Simulation summary

HfZrO4 (Cmmm), Cu on Zr's site, in the growth that favours it most, with chemical potentials relative to the elements of -0.47 eV for Cu and -9.04 eV for Zr by r2SCAN with HSE06 band edges (remark: the host itself is unstable; the chemical potentials are unsure; not checked against measurements) -> defect formation energy at the valence band maximum (q = +3) 2.36 eV, defect formation energy at the valence band maximum (q = +2) 2.52 eV, defect formation energy at the valence band maximum (q = +1) 3.12 eV, defect formation energy at the valence band maximum (q = 0) 4.08 eV, defect formation energy at the valence band maximum (q = -1) 4.11 eV, defect formation energy at the valence band maximum (q = -2) 6.06 eV
AlAs8Ga7 (F-43m, No. 216), Zn_Ga defect, ordered alloy, 24g site with 4-fold As coordination, mean As distance 2.46 Å, growth regime giving the lowest formation energy, Zn and Ga chemical potentials of -0.22 and -0.68 eV referenced to the elemental phases by r2SCAN with HSE06 band edges (remark: not checked against measurements) -> defect formation energy at the valence band maximum (q = -1) 0.60 eV, midgap formation energy -0.14 eV
zinc-blende AlP (F-43m), I on P's site, in the growth that favours it most, with chemical potentials relative to the elements of -1.06 eV for I and -1.49 eV for P by r2SCAN with HSE06 band edges (remark: not converged with the cell's size; not checked against measurements) -> defect formation energy at the valence band maximum (q = +2) -0.82 eV, defect formation energy at the valence band maximum (q = +1) 1.08 eV, defect formation energy at the valence band maximum (q = 0) 3.21 eV, midgap formation energy 1.47 eV
luzonite AlAs4Ga3 (P-43m, No. 215), Co_Ga defect, ordered alloy, under the most favorable growth conditions for the defect, Δμ_Co = -0.17 eV and Δμ_Ga = -0.56 eV relative to the elemental phases by r2SCAN with HSE06 band edges (remark: not checked against measurements) -> defect formation energy at the valence band maximum (q = +2) 2.39 eV, defect formation energy at the valence band maximum (q = -1) 1.83 eV, defect formation energy at the valence band maximum (q = -2) 3.57 eV, midgap formation energy 0.99 eV
AlAs4In3 (P-43m, No. 215), Bi_As defect, ordered alloy, under the most favorable growth conditions for the defect, Δμ_Bi = 0 eV and Δμ_As = -0.64 eV relative to the elemental phases by r2SCAN+rVV10 with HSE06 band edges (remark: not checked against measurements) -> defect formation energy at the valence band maximum (q = 0) 0.50 eV, midgap formation energy 0.50 eV
Al3As4In (P-43m, No. 215), B_i defect, ordered alloy, at the chemical-potential limit that minimizes the defect formation energy, μ_B = -0.11 eV referenced to the element by r2SCAN with HSE06 band edges (remark: a lower state may be missing; not checked against measurements) -> defect formation energy at the valence band maximum (q = +3) 2.62 eV, defect formation energy at the valence band maximum (q = +2) 2.80 eV, defect formation energy at the valence band maximum (q = +1) 2.80 eV, defect formation energy at the valence band maximum (q = 0) 4.23 eV, defect formation energy at the valence band maximum (q = -1) 5.75 eV, defect formation energy at the valence band maximum (q = -2) 8.12 eV
tetragonal PbTiO3 (P4mm), Rh on Ti's site, in the growth that favours it most, with chemical potentials relative to the elements of -0.62 eV for Rh and -7.84 eV for Ti by r2SCAN with HSE06 band edges (remark: the defect may not keep this charge in a larger cell; not checked against measurements) -> defect formation energy at the valence band maximum (q = +3) 1.11 eV
rhombohedral AlLaO3, N_i defect, μi = μi(pure element) for every species by HSE (remark: a lower state may be missing; the guest may have taken a host atom's site; not checked against measurements) -> defect formation energy at the valence band maximum (q = -3) 17.22 eV
orthorhombic N5Ta3, Bi_Ta defect, Wyckoff 4c, coordination shell 6 × N, avg. distance 2.08 Å, μ − μ(element) = 0 eV for Bi and -1.68 eV for Ta by r2SCAN with HSE06 band edges (remark: not checked against measurements) -> defect formation energy at the valence band maximum (q = +4) 3.95 eV, defect formation energy at the valence band maximum (q = +3) 5.07 eV, defect formation energy at the valence band maximum (q = 0) 5.88 eV, defect formation energy at the valence band maximum (q = -1) 7.28 eV, defect formation energy at the valence band maximum (q = -2) 8.53 eV, midgap formation energy 5.88 eV
MgO2Zn (Pmc21, No. 26), Na_Zn defect, ordered alloy, under the most favorable growth conditions for the defect, Δμ_Na = -1.72 eV and Δμ_Zn = -2.18 eV relative to the elemental phases by r2SCAN with HSE06 band edges + a polaron self-interaction correction (remark: the host itself is unstable; the chemical potentials are unsure; not checked against measurements) -> defect formation energy at the valence band maximum (q = 0) 1.89 eV
GaInO4Zn (R3m, No. 160), Pb_In defect, μi = μi(pure element) for every species by HSE (remark: not checked against measurements) -> defect formation energy at the valence band maximum (q = +1) 0.15 eV
GaAl3P4 (P-43m), Cu on Ga's site, an ordered alloy, in the growth that favours it most, with chemical potentials relative to the elements of -0.08 eV for Cu and -0.84 eV for Ga by r2SCAN with HSE06 band edges (remark: the defect may not keep this charge in a larger cell; not checked against measurements) -> defect formation energy at the valence band maximum (q = +2) 2.51 eV
InN, Sc_In defect, μ_Sc = -4.17 eV and μ_In = 0 eV, referenced to the elements by r2SCAN with HSE06 band edges (remark: an unsure finite-size correction; not checked against measurements) -> defect formation energy at the valence band maximum (q = 0) 0.66 eV, midgap formation energy 0.66 eV
rhombohedral Bi2Te3 (R-3m), Ba on Bi's site, in the growth that favours it most, with chemical potentials relative to the elements of -3.95 eV for Ba and -0.28 eV for Bi by r2SCAN+rVV10 with HSE06 band edges (remark: not checked against measurements) -> defect formation energy at the valence band maximum (q = -1) 1.34 eV, midgap formation energy 0.92 eV
Al2MgO4 spinel, Ag_i defect, under the most favourable growth conditions for the dopant, Δμ_Ag = 0 eV relative to the elemental phase by r2SCAN with HSE06 band edges (remark: a lower state may be missing; not checked against measurements) -> defect formation energy at the valence band maximum (q = +2) 1.30 eV, defect formation energy at the valence band maximum (q = +1) 3.01 eV, defect formation energy at the valence band maximum (q = -1) 15.85 eV, midgap formation energy 6.60 eV
GaSb, I_Sb defect, at the chemical-potential limit giving the lowest formation energy, Δμ(I) = -1.06 eV, Δμ(Sb) = -0.42 eV (elemental references) by r2SCAN+rVV10 with HSE06 band edges (remark: an unsure finite-size correction; not checked against measurements) -> defect formation energy at the valence band maximum (q = +2) 1.16 eV, defect formation energy at the valence band maximum (q = 0) 2.63 eV, defect formation energy at the valence band maximum (q = -1) 3.67 eV, defect formation energy at the valence band maximum (q = -2) 4.48 eV, defect formation energy at the valence band maximum (q = -3) 6.08 eV, midgap formation energy 2.04 eV
InAlP2 (P-4m2), Zr on In's site, in the growth that favours it most, with chemical potentials relative to the elements of -2.99 eV for Zr and -0.62 eV for In by r2SCAN with HSE06 band edges (remark: not checked against measurements) -> defect formation energy at the valence band maximum (q = +1) 1.01 eV, defect formation energy at the valence band maximum (q = -1) 4.78 eV, midgap formation energy 2.14 eV
monoclinic As2Se3 (P21/c), Ge on Se's site, on the 4e site with 2 As neighbours at a mean 2.43 Å, in the growth that favours it most, with chemical potentials relative to the elements of -0.44 eV for Ge and -0.23 eV for Se by r2SCAN+rVV10 with HSE06 band edges (remark: an unsure finite-size correction; not checked against measurements) -> defect formation energy at the valence band maximum (q = +4) 0.90 eV
Zn2SnO4 (P4122), Ni on Zn's site, on the 4a site with 6 O neighbours at a mean 2.13 Å, in the growth that favours it most, with chemical potentials relative to the elements of -1.42 eV for Ni and -2.18 eV for Zn by r2SCAN with HSE06 band edges (remark: not checked against measurements) -> defect formation energy at the valence band maximum (q = +2) -2.48 eV, defect formation energy at the valence band maximum (q = +1) -1.51 eV, defect formation energy at the valence band maximum (q = 0) -0.06 eV
MgSe2Zn (P-4m2, No. 115), Te_Se defect, ordered alloy, under the most favorable growth conditions for the defect, Δμ_Te = 0 eV and Δμ_Se = -0.59 eV relative to the elemental phases by r2SCAN+rVV10 with HSE06 band edges (remark: not converged with the cell's size; not checked against measurements) -> defect formation energy at the valence band maximum (q = +1) 0.09 eV
yttrium aluminum garnet (Al5O12Y3), Ir_Al defect, substitutional 16a site bonded to 6 O, mean bond length at the site 1.92 Å, chemical-potential limit that minimises the formation energy, μ_Ir − μ_Ir(elemental) = 0 eV, μ_Al − μ_Al(elemental) = -6.28 eV by r2SCAN with HSE06 band edges (remark: not checked against measurements) -> defect formation energy at the valence band maximum (q = +2) -3.24 eV, defect formation energy at the valence band maximum (q = +1) -1.63 eV, defect formation energy at the valence band maximum (q = 0) 1.07 eV, defect formation energy at the valence band maximum (q = -1) 6.85 eV, defect formation energy at the valence band maximum (q = -2) 12.57 eV, midgap formation energy 1.07 eV
rhombohedral Sb2Te3 (R-3m, No. 166), Pd_Sb defect, at the chemical-potential limit giving the lowest formation energy, Δμ(Pd) = -0.87 eV, Δμ(Sb) = -0.2 eV (elemental references) by r2SCAN+rVV10 with HSE06 band edges (remark: an unsure finite-size correction; a lower state may be missing; not checked against measurements) -> defect formation energy at the valence band maximum (q = -2) 1.29 eV, defect formation energy at the valence band maximum (q = -3) 1.54 eV
CaF2 (Fm-3m), interstitial Cl, in the growth that favours it most, with chemical potentials relative to the elements of -1.2 eV for Cl by r2SCAN with HSE06 band edges (remark: a lower state may be missing; not checked against measurements) -> defect formation energy at the valence band maximum (q = +2) 1.42 eV
alpha-MoO3, Al_i defect, under the most favourable growth conditions for the dopant, Δμ_Al = -6.17 eV relative to the elemental phase by r2SCAN+rVV10 with HSE06 band edges (remark: a lower state may be missing; not checked against measurements) -> defect formation energy at the valence band maximum (q = +3) -5.42 eV, defect formation energy at the valence band maximum (q = +1) -1.36 eV